Calculated properties

With RPBE//rev-vdW-DF2, we obtain for the reaction 5 Ti(C6H6)2(g) + 9 SiH2I2(g) → Ti5Si3(s) + 10 C6H6(g) + 6 SiHI3(g) + 6 H2(g) (remark: this method missed its lab check, putting depositions too far uphill) a reaction energy (electronic) of -8.08 eV, a Δ_rG at 200 °C, p_i = 1 bar for every gas of -12.49 eV, a Δ_rG at 300 °C, p_i = 1 bar for every gas of -13.39 eV and a Δ_rG at 400 °C, p_i = 1 bar for every gas of -14.30 eV.